DFT results

Formula; Space group; Functional; Elastic constant C44 [GPa]; Poisson's ratio (Hill average); Longitudinal speed of sound in a polycrystal [km/s]; Transverse speed of sound in a polycrystal [km/s]; Elastic Debye temperature [K]
potassium lead fluoride (KPbF3); Pm-3m, no. 221; TPSS; 6.90; 0.341; 3.696; 1.815; 215.0